Formula	Space group	Theory	Remark	Highest optical phonon frequency at Γ [cm^-1]
tetragonal ZrSiC$_2$	P4/mmm	PBEsol	without LO-TO splitting	658